Calculated properties

With r2SCAN+rVV10, we obtain for AgCd2AlS4 [I-42m] a volume of 23 Å³/atom.
Calculations on Ba₂F₅ [Ibam, #72] with r2SCAN+rVV10 yield a volume of 17 Å³/atom.